Calculated properties

gaseous MoMe(CO)2, name: dicarbonyl(methyl)molybdenum
functional: binary-encounter-Bethe (BEB) theory on G0W0 levels//ωB97X-D3(BJ)
remark: not checked against measurements
maximum total electron-impact ionization cross section: 16.6 Å²
electron energy at the peak of the ionisation cross section: 76 eV

gaseous SiF2(NiPr2), name: (diisopropylamido)difluorosilicon
functional: binary-encounter-Bethe (BEB) theory on Hartree-Fock orbitals with an ωB97M-V threshold
remark: this method missed its lab check
maximum total electron-impact ionization cross section: 21.2 Å²

gaseous BBr3(NHMe2), name: tribromo(dimethylamine)boron
functional: binary-encounter-Bethe (BEB) theory on G0W0 levels//ωB97X-D3(BJ)
remark: this method missed its lab check
maximum total electron-impact ionization cross section: 23.8 Å²

gaseous CoCl2(tmeda), name: dichloro(tetramethylethylenediamine)cobalt
functional: binary-encounter-Bethe (BEB) theory on G0W0 levels//ωB97X-D3(BJ)
remark: not checked against measurements
maximum total electron-impact ionization cross section: 31.8 Å²
electron energy at the peak of the ionisation cross section: 79 eV

gaseous WI2, name: tungsten diiodide
functional: binary-encounter-Bethe (BEB) theory on G0W0 levels//ωB97X-D3(BJ)
remark: not checked against measurements
maximum total electron-impact ionization cross section: 17.5 Å²
electron energy at the peak of the ionisation cross section: 54 eV

gaseous Ru(CO)2(PMe3), name: dicarbonyl(trimethylphosphine)ruthenium
functional: binary-encounter-Bethe (BEB) theory on G0W0 levels//ωB97X-D3(BJ)
remark: not checked against measurements
maximum total electron-impact ionization cross section: 27.8 Å²
electron energy at the peak of the ionisation cross section: 73 eV

gaseous CFBrI, name: bromofluoroiodomethyl radical
functional: binary-encounter-Bethe (BEB) theory on G0W0 levels//ωB97X-D3(BJ)
remark: this method missed its lab check
maximum total electron-impact ionization cross section: 12.0 Å²

gaseous SnHCl, name: chlorohydridotin
functional: binary-encounter-Bethe (BEB) theory on G0W0 levels//ωB97X-D3(BJ)
remark: this method missed its lab check
maximum total electron-impact ionization cross section: 8.69 Å²

gaseous GeH2(CF3), name: dihydrido(trifluoromethyl)germanium
functional: binary-encounter-Bethe (BEB) theory on G0W0 levels//ωB97X-D3(BJ)
remark: this method missed its lab check
maximum total electron-impact ionization cross section: 8.96 Å²

gaseous SiCl3(acac), name: (acetylacetonato)trichlorosilane
functional: binary-encounter-Bethe (BEB) theory on Hartree-Fock orbitals with an ωB97M-V threshold
remark: this method missed its lab check
maximum total electron-impact ionization cross section: 24.5 Å²

gaseous SiFBr, name: bromofluorosilylene
functional: binary-encounter-Bethe (BEB) theory on Hartree-Fock orbitals with an ωB97M-V threshold
remark: this method missed its lab check
maximum total electron-impact ionization cross section: 7.70 Å²

gaseous SnCl2(NH3), name: amminedichlorotin
functional: binary-encounter-Bethe (BEB) theory on G0W0 levels//ωB97X-D3(BJ)
remark: this method missed its lab check
maximum total electron-impact ionization cross section: 15.0 Å²

gaseous ZrBr3, name: zirconium tribromide
functional: binary-encounter-Bethe (BEB) theory on G0W0 levels//ωB97X-D3(BJ)
remark: not checked against measurements
maximum total electron-impact ionization cross section: 17.4 Å²
electron energy at the peak of the ionisation cross section: 60 eV

gaseous P(NH2), name: amidophosphorus
functional: binary-encounter-Bethe (BEB) theory on G0W0 levels//ωB97X-D3(BJ)
remark: this method missed its lab check; a ground state's spin is unsure
maximum total electron-impact ionization cross section: 6.83 Å²

gaseous PH(iPr), name: hydrido(isopropyl)phosphorus
functional: binary-encounter-Bethe (BEB) theory on G0W0 levels//ωB97X-D3(BJ)
remark: this method missed its lab check
maximum total electron-impact ionization cross section: 13.2 Å²

gaseous La(OMe)2, name: dimethoxolanthanum
functional: binary-encounter-Bethe (BEB) theory on G0W0 levels//ωB97X-D3(BJ)
remark: not checked against measurements
maximum total electron-impact ionization cross section: 17.1 Å²
electron energy at the peak of the ionisation cross section: 69 eV

gaseous SnFBr2, name: dibromofluorotin
functional: binary-encounter-Bethe (BEB) theory on Hartree-Fock orbitals with an ωB97M-V threshold
remark: this method missed its lab check
maximum total electron-impact ionization cross section: 11.6 Å²

gaseous Al(MeCp)Me, name: methyl(methylcyclopentadienyl)aluminium
functional: binary-encounter-Bethe (BEB) theory on Hartree-Fock orbitals with an ωB97M-V threshold
remark: this method missed its lab check
maximum total electron-impact ionization cross section: 19.9 Å²

gaseous HfCl2(NEtMe), name: dichloro(ethylmethylamido)hafnium
functional: binary-encounter-Bethe (BEB) theory on G0W0 levels//ωB97X-D3(BJ)
remark: not checked against measurements
maximum total electron-impact ionization cross section: 22.9 Å²
electron energy at the peak of the ionisation cross section: 70 eV

gaseous SnH2(C2H4), name: (ethylene)dihydridotin
functional: binary-encounter-Bethe (BEB) theory on Hartree-Fock orbitals with an ωB97M-V threshold
remark: this method missed its lab check
maximum total electron-impact ionization cross section: 10.7 Å²

gaseous GeH3(iPr), name: isopropylgermane
functional: binary-encounter-Bethe (BEB) theory on G0W0 levels//ωB97X-D3(BJ)
remark: this method missed its lab check
maximum total electron-impact ionization cross section: 13.7 Å²

gaseous IrCp(CO)(CNMe), name: carbonyl(cyclopentadienyl)(methyl isocyanide)iridium
functional: binary-encounter-Bethe (BEB) theory on G0W0 levels//ωB97X-D3(BJ)
remark: not checked against measurements
maximum total electron-impact ionization cross section: 30.3 Å²
electron energy at the peak of the ionisation cross section: 73 eV

gaseous BMe2(dmae), name: (2-dimethylaminoethoxy)dimethylborane
functional: binary-encounter-Bethe (BEB) theory on Hartree-Fock orbitals with an ωB97M-V threshold
remark: this method missed its lab check
maximum total electron-impact ionization cross section: 21.4 Å²

gaseous SnMe3(SiH3), name: trimethyl(silyl)tin
functional: binary-encounter-Bethe (BEB) theory on G0W0 levels//ωB97X-D3(BJ)
remark: this method missed its lab check
maximum total electron-impact ionization cross section: 19.0 Å²